harmonic transition-state theory on rev-vdW-DF2 predicts that the surface reaction CH3CH_ads → CH2CH_ads + H_ads on single-crystal Ru(10-15) (remark: this method missed its lab check on barriers) has a log10 of the forward rate coefficient in s⁻¹ at 200 °C of 10.8, a log10 of the forward rate coefficient in s⁻¹ at 300 °C of 11.0, a log10 of the forward rate coefficient in s⁻¹ at 400 °C of 11.2 and a common logarithm of the rate constant of the back reaction in s⁻¹ per site, at 300 °C and unit coverages of 6.8. r²SCAN predicts that an O atom (bonded to 3 In at 2.07 to 2.10 Å) in amorphous In-Ga-O with In:Ga = 2:1 (quenched sample no. 2, free of defects) (remark: such values missed their lab check; a learned potential made the glass) has an electric quadrupole coupling constant C_Q of the O-17 nucleus of 3.20 MHz and an asymmetry η_Q of the quadrupole coupling tensor of 0.52. r²SCAN gives a vacancy of O next to interstitial H in bixbyite In2O3 (space group Ia-3) (charge +1, atom: In with 5 O at 2.10 to 2.18 Å, 2.4 Å from the defect) (remark: the H fills the vacancy) a QTAIM atomic charge of In in the ground state of 1.87 e and a change in In Bader charge relative to the perfect crystal of -0.06 e. r²SCAN on r²SCAN+rVV10 geometries gives a surface Al atom (bonded to 3 N and F; 1.8 Å below the adsorbate-free surface's top heavy atom; Al-N 1.86 to 1.92 Å, Al-F 1.92 Å; one of 2 alike) beside reacted HCl (split into Cl (on Al) and H (on F)) on AlN(0001), with three F for every four top Al atoms (coverage 1.00 per nm²) (remark: the slab has an unscreened polarization field; other products may be lower) an atoms-in-molecules (AIM) charge on Al in the ground state of 2.42 e, a QTAIM charge of Al in the presence of the core hole, including the hole's charge of 2.68 e and a range of initial-state Al 2p3/2 core-level shifts among like atoms (max − min) of 0.14 eV. a mean-field microkinetic model on rev-vdW-DF2 (worse than guessing on published processes) predicts that thermal ALD of TiAl on Al-terminated γ-TiAl(110) from Ti(N(CH3)2)3Cp, then AlH3(N(CH3)3) (doses: 10 Pa for 2 s then 100 Pa for 10 s, with 5 s purges) (remark: this model missed its lab check; the model has no sink for the precursor's carbon, so any that stays limits growth; some by-products' volatility is assumed; saturation is unsure, as dense layers rebuild the surface; the cycles deposit an excess of the co-reactant's metal, with solid AlN favoured; the co-reactant alone keeps depositing its own metal; not yet steady) has a net Al deposition per ALD cycle at 200 °C of 1.3 atoms/nm² and a net Ti deposition per ALD cycle at 200 °C of 0.078 atoms/nm². r²SCAN gives InP (space group F-43m, cubic) ((100) biaxial tension, equal in-plane strains, zero out-of-plane normal stress) (remark: on a k-mesh that may miss the band edges) a computed band-gap energy under 10% equibiaxial strain of 0.00 eV, a computed band-gap energy under 12% equibiaxial strain of 0.00 eV, a computed band-gap energy under 14% equibiaxial strain of 0.06 eV, a computed band-gap energy under 16% equibiaxial strain of 0.00 eV, a computed band-gap energy under 18% equibiaxial strain of 0.00 eV and a computed band-gap energy under 20% equibiaxial strain of 0.00 eV. r²SCAN+rVV10 gives Ga(NMe2)3 adsorbed on bare amorphous InGaZnO4 (adsorbed as the whole molecule, 0.86 per square nanometre) (remark: the gap nearly closes, so it's sensitive to the cell and method; one small patch, and a learned potential made the glass; a bond of the surface opens) a net QTAIM charge of the adsorbate of 0.23 e and an E_vac(after adsorption) − E_vac(before adsorption) of -0.61 eV. r²SCAN on r²SCAN+rVV10 geometries predicts that a Si atom (bonded to O and 3 C) of intact adsorbed SiMe3(OMe) on RuAl(110) (clean surface) (θ = 1.00 nm⁻²) (remark: at best metastable, as a reacted form is lower; the hole is probably overscreened in this small cell) has a QTAIM charge of Si in the presence of the core hole, including the hole's charge of 2.18 e and a screening electrons gained by the adsorbate with the core hole (Bader count, which overstates charge transfer) of 0.37. LAK on r²SCAN geometries predicts that an O atom (of a hydroxyl; neighbours Ga at 1.90 Å (which has 4 O), Ga at 1.93 Å (5 O); H at 0.997 Å; 1.0 Å from the defect) at an O vacancy holding two H (charge +2; as one H on metal and a hydroxyl; the missing O was bonded to 1 In and 3 Ga; nearest metals Ga at 1.9 Å, Ga at 2.2 Å, Ga at 2.3 Å, In at 2.5 Å and Ga at 3.6 Å) in amorphous In-Ga-O with In:Ga = 1:5 (remark: such values missed their lab check; a learned potential made the glass) has an electric quadrupole coupling constant C_Q of the O-17 nucleus of 6.79 MHz and an asymmetry η_Q of the quadrupole coupling tensor of 0.55. harmonic transition-state theory on rev-vdW-DF2 gives H2O(ads) → OH(ads) + H(ads) on Rh(111) at a Cl precoverage of 7.0 nm⁻² (supercell area of 1.01 nm²) (remark: this method missed its lab check on clean surfaces' barriers) a log10 of the forward rate coefficient in s⁻¹ at 200 °C of -0.7, a log10 of the forward rate coefficient in s⁻¹ at 300 °C of 1.8, a log10 of the forward rate coefficient in s⁻¹ at 400 °C of 3.5, a common logarithm of the rate constant of the back reaction in s⁻¹ per site, at 300 °C and unit coverages of 9.6 and a log10 of the probability of reaction per impinging gas molecule at 300 °C, provided the layer does not block it of -9.9. LAK + defect scattering theory gives a substitutional tin impurity at the silicon site (SnSi) in CoSi (space group P2_13, cubic) (remark: not checked against measurements; only the initial slope, as a whole at.% may add far less; may not be converged with the cell's size) a residual resistivity per atomic percent in the dilute limit of 64.1 μΩ cm per at.%. PBE0-D3(BJ) predicts that the gas-phase reaction BH2(NCO) → BH2 + NCO has an interatomic distance from boron to the nitrogen atom of the leaving ligand in the reactant of 1.404 Å, a total Wiberg-Mayer bond order to the leaving ligand of 1.19, a relaxed force constant of the cleaved bond, before cleavage of 525 N/m, a total Bader charge of the departing ligand in the reactant complex of -0.79 e and a vertical electronic dissociation energy (unrelaxed fragments) of 598 kJ mol⁻¹. HSE06 gives antimony-doped wurtzite GaN (25% of cation sites) (zero pressure, one Ga36Sb12N48 SQS) (remark: not checked against measurements; functionals disagree widely) a kt2 (electromechanical coupling) of 0.1 %. r²SCAN predicts that the nickel-aluminum pair (Ni(i)–Al(Si)) in Si-I (ground-state structure at each charge state q) has a relaxation volume ΔV_rel of the -1 charge state, Fermi energy at the valence band edge of 9.0 Å^3, a relaxation volume (charge state -1, electron reservoir at the CBM) of 11.8 Å^3, a minimum dE_f/dε over defect orientations for biaxial tensile strain in the (001) plane, q = -1, E_F at the VBM of -73 meV/%, a maximum dE_f/dε over defect orientations for biaxial tensile strain in the (001) plane, q = -1, E_F at the VBM of -61 meV/%, a strain sensitivity of the defect formation energy under [110] uniaxial tensile stress, signed minimum over orientations (q = -1, Fermi level at VBM) of -46 meV/% and a formation energy change per unit tensile strain under [110] uniaxial stress, highest value over orientations, q = -1, E_F at the valence band maximum of -11 meV/%. a collision-limit estimate on r²SCAN-D4//PBE0-D3(BJ) predicts that the gas-phase reaction SiF3 → SiF2 + F (remark: not checked against measurements) has a log10(k∞,max/s⁻¹) at 200 °C of -34.4, a log10(k∞,max/s⁻¹) at 300 °C of -25.5 and a log10(k∞,max/s⁻¹) at 400 °C of -19.2. RPBE + transition-state theory with a kT/h prefactor predicts that an unsaturated bond on a Si atom bonded to three other Si atoms, close to the interface of Si2N2O on Si(001) (1.0 Å into the Si from interface 2, total charge 0, reaction: Si• + H2 → Si-H + H) (remark: one path at one site in one model; the released atom ends up bonded, not free; an end point may not be fully relaxed; the same calculation in HSE06 missed its lab check) has a log₁₀ of the forward reaction rate (s⁻¹) including zero-point energy at 125 °C of 4.6 and a log₁₀ of the forward reaction rate (s⁻¹) including zero-point energy at 400 °C of 8.2. r²SCAN + Boltzmann transport with a constant relaxation time predicts that GaPd2Ca2 (space group C2/c, monoclinic) (r2SCAN-relaxed structure, b < c < a) (remark: this method missed its lab check on Hall coefficients for a constant mean free path; the mean Hall coefficient's sign depends on the scattering that is assumed; so anisotropic that a polycrystal's value can lie far from the mean) has an ordinary R_H at 295 K (low-field limit, directional average, negative if electron-like) of -2.94 ×10⁻¹⁰ m³/C. optB88-vdW//rev-vdW-DF2 gives the splitting of surface-bound CH3NH2 into surface-bound CH2NH2 and one hydrogen adatom on the (001) face of beta-Mo2N terminated by molybdenum and nitrogen (remark: not checked against measurements; the program warned about an electronic state) a reaction energy with each species adsorbed separately of -0.01 eV. ωB97X-D3(BJ) gives the gas-phase reaction MoOF4 + B(OH)(OSiH3)2 → MoO(OB(OSiH3)2)F3 + HF (second reactant: a molecular model of boron's hydroxyl; surface modeled: silica) a r(Mo–F) of the reacting bond in the first reactant of 1.84 Å, a Mayer bond index for the Mo-F bond that reacts in the first reactant of 0.90, a Hirshfeld stockholder charge of the first reactant's molybdenum atom of 1.13 e, a second reactant's reacting H–O bond length of 0.96 Å and a Mayer bond order (MBO) of the reactive H–O bond in the second reactant of 0.91. r²SCAN with HSE06 band edges predicts that a substitutional hydrogen impurity at the oxygen site (HO) in cubic Y2O3 (atoms exchanged with reservoirs of the pure elements) (remark: not checked against measurements) has a formation energy with the Fermi level at midgap of 4.12 eV and an equilibrium charge state for a mid-gap Fermi level of 1 e. r²SCAN gives an O atom (bonded to 1 In, 1 Ga and 2 Zn; 3.93 Å from the defect) at an O vacancy holding one H (charge -1; as H on metal; the missing O was bonded to 3 In and 1 Ga; nearest metals Ga at 1.6 Å, In at 2.2 Å, In at 2.4 Å, In at 2.5 Å and Ga at 3.4 Å) in amorphous In-Ga-Zn-O (In:Ga:Zn = 2:1:2) (remark: not checked against measurements; a learned potential made the glass; it may ionize in a larger cell; metals trap two of the electrons, and in HSE06 such forms are almost never as stable as charge +1; includes a lasting rearrangement of the glass; without the cell's charged background, about 0.2 eV higher per unit of positive charge; with the core hole its sign may differ) an initial-state contribution to the O 1s binding energy shift from the average over O atoms in the defect-free film of 0.00 eV and an initial-state O 1s core-level binding energy shift relative to the same atom in the defect-free structure of -0.13 eV. RPBE predicts that nickel at the Σ7 (321)[-111] symmetric tilt grain boundary in body-centered cubic tungsten (solute coverage of one atom per 0.94 nm²) (remark: only its sign in r2SCAN was checked against measurements) has a change in Griffith work of interfacial separation per solute atom (Rice-Wang, negative if embrittling), solute at the energetically preferred site on either fracture surface of -0.31 eV. RPBE//r²SCAN+rVV10 predicts that the reaction Ga* + F* + HI(g) → GaI* + HF(g) at a top Ga atom (originally bonded to 5 F) on GaF3(01-12) at its fivefold site (2.01 nm² cell) (remark: not checked against measurements; a state may be metastable) has a ligand uptake energy (negative = exothermic) of -0.06 eV. RPBE//rev-vdW-DF2 predicts that the reaction CCHCHCHCCC* → CCHCHCHC* + C2* on Al/Ni-terminated NiAl(110) (remark: not checked against measurements) has a reaction energy with each species adsorbed separately of -0.09 eV. ωB97M-V/SMD//B3LYP-D4 gives the second transition state of Ge-Si bond rupture in the wet etching of SiGe by aqueous HF2⁻ (cluster model Ge(OH)2F-SiH3) (3 further explicit waters, etchant at 1 mol/L, associative path; at this point: Ge-F forms and H transfer) a Wiberg bond index of the Ge–Si bond to the leaving group of 0.90, an IAO partial charge of the central Ge of 1.39 e, a net atomic charge of the leaving Si from IAO population analysis of 0.41 e and a Ge-F Wiberg bond order (forming bond) of 0.16. HSE06 on r²SCAN geometries gives a Zn atom (bonded to 4 O; 3.48 Å from the defect) at an O vacancy holding one H (charge +1; as H on metal; the missing O was bonded to 1 In and 2 Ga; nearest metals Ga at 2.0 Å, In at 2.0 Å, Ga at 2.4 Å, Ga at 3.5 Å and Zn at 3.5 Å) in amorphous In-Ga-Zn-O (In:Ga:Zn = 2:3:1) (remark: such values missed their lab check; a learned potential made the glass) a zinc-67 quadrupolar coupling C_Q of 27.5 MHz. scalar-relativistic ωB97M-V predicts that an isolated pair of neutral Ca and Sb atoms (lowest electronic state found, head-on collision, by centre-of-mass energy) (remark: not checked against measurements) has an internuclear separation at closest approach for E = 1 eV of 2.250 Å, an internuclear separation at closest approach for E = 3 eV of 2.057 Å, an internuclear separation at closest approach for E = 10 eV of 1.762 Å, an internuclear separation at closest approach for E = 30 eV of 1.463 Å, an internuclear separation at closest approach for E = 100 eV of 1.144 Å and an internuclear separation at closest approach for E = 300 eV of 0.856 Å. scalar-relativistic r²SCAN predicts that an isolated neutral Ba–Ir atom pair (lowest electronic state found, unrestricted calculation) has a S² expectation value at an internuclear distance of 0.4 Å of 0.76, a S² expectation value at an internuclear distance of 0.45 Å of 3.76, a S² expectation value at an internuclear distance of 0.5 Å of 3.76, a S² expectation value at an internuclear distance of 0.6 Å of 3.76, a S² expectation value at an internuclear distance of 0.7 Å of 3.76 and a S² expectation value at an internuclear distance of 0.8 Å of 3.76. PBE0-D3(BJ)//ωB97X-D3(BJ) gives the gas-phase dissociative ionization e⁻ + AlMeEt → AlEt + CH3⁺ + 2 e⁻ (remark: not checked against measurements) a thermochemical threshold at 0 K of 12.01 eV. ωB97M-V//PBE0-D3(BJ) gives the gas-phase reaction SiMe2(OMe)2 + HF → SiMeF(OMe)2 + CH4 a heat of reaction at 298 K (ΔH, negative if exothermic) of -156.3 kJ mol⁻¹, a free energy change ΔG for the reaction at 298 K, 1 bar of -157 kJ mol⁻¹, a free energy change ΔG for the reaction at 500 K, 1 bar of -156 kJ mol⁻¹ and a free energy change ΔG for the reaction at 700 K, 1 bar of -155 kJ mol⁻¹. CCSD(T)//ωB97X-D3(BJ) predicts that the gas-phase dissociation GaCl(OiPr) → Ga(OiPr) + Cl (remark: not checked against measurements) has a dissociation energy at 0 K of 2.09 eV. r²SCAN predicts that amorphous indium gallium zinc oxide (In:Ga:Zn = 3:2:1 in atomic ratio) with interstitial hydrogen (remark: a learned potential made the glass; not checked against measurements) has a σ of the lowest one-hop proton barrier to another O over sites, charge +1 of 0.27 eV.